| Crystal | Space group | Method | Result |
|---|---|---|---|
| B2S2O9 | C2 | r2SCAN+rVV10 and r2SCAN | elastic constant (C46) -11.9 GPa |
| TaRuAs | F-43m | DFT (r2SCAN) | elastic constant (C11) 284 GPa; elastic constant (C12) 169 GPa; elastic constant (C44) 85.7 GPa |
| HgCdTe2 | Pmn21 | r2SCAN+rVV10 and r2SCAN | elastic constant (C44) 10.7 GPa; elastic constant (C55) 10.8 GPa; elastic constant (C66) 11.6 GPa |
| Ag2HgGeTe3S | Cm | r2SCAN+rVV10 and r2SCAN | elastic constant (C44) 17.2 GPa; elastic constant (C55) 21.3 GPa; elastic constant (C66) 8.5 GPa; elastic constant (C15) -3.1 GPa; elastic constant (C25) -0.4 GPa; elastic constant (C35) -2.4 GPa |
| Nb2RuPtSn2 | I-42d | DFT (r2SCAN) | elastic constant (C11) 260 GPa; elastic constant (C12) 129 GPa; elastic constant (C13) 129 GPa; elastic constant (C33) 262 GPa; elastic constant (C44) 73.4 GPa; elastic constant (C66) 71.2 GPa |
| Tl2CdSnTe4 | I-42m | r2SCAN+rVV10 and r2SCAN | elastic constant (C11) 39.7 GPa; elastic constant (C12) 18.4 GPa; elastic constant (C13) 16.8 GPa; elastic constant (C33) 59.8 GPa; elastic constant (C44) 15.7 GPa; elastic constant (C66) 14.9 GPa |
| C8H6CdClN3O3S | P21 | r2SCAN+rVV10 and r2SCAN | elastic constant (C11) 36.6 GPa; elastic constant (C12) 17.2 GPa; elastic constant (C13) 30.4 GPa; elastic constant (C22) 45.6 GPa; elastic constant (C23) 17.9 GPa; elastic constant (C33) 50.5 GPa |
| Al2CS | P-4m2 | DFT (r2SCAN) | elastic constant (C11) 264 GPa; elastic constant (C12) 22.0 GPa; elastic constant (C13) 82.9 GPa; elastic constant (C33) 201 GPa; elastic constant (C44) 91.5 GPa; elastic constant (C66) 39.0 GPa |
| ScInS3 | Cmc21 | r2SCAN+rVV10 and r2SCAN | elastic constant (C44) 7.5 GPa; elastic constant (C55) 27.1 GPa; elastic constant (C66) 15.2 GPa |
| GaAlTeS | P3m1 | r2SCAN+rVV10 and r2SCAN | elastic constant (C11) 97.0 GPa; elastic constant (C12) 25.2 GPa; elastic constant (C13) 11.0 GPa; elastic constant (C33) 27.3 GPa; elastic constant (C44) 7.4 GPa; elastic constant (C14) 4.4 GPa |
| ZrAsO4 | Cm | DFT (r2SCAN) | elastic constant (C46) -11.1 GPa |
| Sr4BiSbO | I4mm | r2SCAN+rVV10 and r2SCAN | elastic constant (C11) 91.2 GPa; elastic constant (C12) 22.6 GPa; elastic constant (C13) 23.5 GPa; elastic constant (C33) 59.9 GPa; elastic constant (C44) 25.7 GPa; elastic constant (C66) 36.1 GPa |